Calculated properties

Crystal  Case  Functional  Remark  Isotropic HFC of ⁸⁷Sr [MHz]  Dipolar hyperfine coupling constant T of ⁸⁷Sr (A∥ = a_iso + 2T) [MHz]
tetragonal SrTiO₃  Cr on the Ti site, charge +1, spin 1/2, about C1 symmetry, nucleus: Sr with 12 O at 2.65 to 2.95 Å, 3.31 Å from the atom with the most spin  DD-PBE0 on HSE06 geometries  some of the distortion may be the host's own; the isotropic part lacks core polarization  -0.39  -0.14